First-principles data

At the PBE level, Zr₂GeSiO₈ (I4̄, no. 82) (biaxial ε∥ = -2%, (100) plane) (remark: doubtful) shows an effective mass of electrons of 1.64 m0.

At the PBE+D3(BJ) level, CaCdBr4 (C2/m) shows a calculated min. direct gap of 3.070 eV.

According to PBEsol, TiMoN (P3m1) has a ρ of 7.304 g/cc, an average nearest-neighbor distance of 2.065 angstrom, a unit-cell parameter a of 2.993 angstrom, a unit-cell parameter c of 4.625 angstrom and an average distance from the N site to its 6 nearest neighbors of 2.074 angstrom.

At the PBEsol level, CsRbGe₂Cl₆ (Pm, no. 6) (uniaxial ε_[100] = +1.6%, ε⊥ = 0) (remark: doubtful) shows a directionally averaged hole effective mass (harmonic mean) of 2.286 m0.

At the PBEsol level, a two-dimensional structure of neodymium lanthanum bromide NdLaBr₄ shows a unit-cell parameter a of 3.646 angstrom, a b of 7.337 angstrom, an average nearest-neighbor distance of 3.101 angstrom, a vertical distance between the top and bottom atoms of 3.425 angstrom, a distance from bromine to the closest atom in its first coordination shell of 3.101 angstrom and a longest Br bond length in the first coordination shell of 3.670 angstrom.

At the PBEsol level, MgCdGe₂P₄ (I4̄, no. 82) (biaxial ε∥ = +1.2%, (001) plane) shows a cell volume per atom of 22 Å^3/atom.

According to vdW-DF-cx, the lanthanum yttrium aluminum oxide LaYAl₂O₆ (R32, no. 155) (uniaxial ε_[112̄0] = +3.6%, ε⊥ = 0) (remark: doubtful: the cells may differ in a second way, such as a distortion that only some of them made, so their differences needn't come from the stated change) has a directionally averaged hole effective mass (harmonic mean) of 1.058 m0.

According to r2SCAN, Ag4CuInSn2 (Pm) (-1% biaxial strain in the (010) plane) has a cell volume per atom of 19 Å^3/atom.

At the LDA level, body-centered cubic ruthenium metal (remark: doubtful: the cell is unstable against strain in DFT) shows an elastic stiffness c11 of 72.84 GPa, an elastic stiffness c12 of 467.7 GPa and an elastic stiffness c44 of 199.9 GPa.

At the PET-OMat-S (machine-learned potential) level, the titanium tungsten aluminum carbide Ti₃W₃Al₂C₄ (P3̄m1, no. 164) (remark: without LO-TO splitting) shows a highest-frequency Γ mode without LO–TO splitting of 672 cm^-1.

When PtAs2 (Pa-3) is measured, the band gap is 0.8 eV (polycrystal, thermal gap, approximate, sintered sample, from 700-1000 K data, resistivity vs temperature). At the PBE+D3(BJ) level, PtAs₂ (platinum diarsenide) (P3̄m1, no. 164) shows a calculated bandgap of 0.0 eV.

At the TASK level, CsMgF3 (Pm-3m) shows a calculated bandgap of 10.8 eV.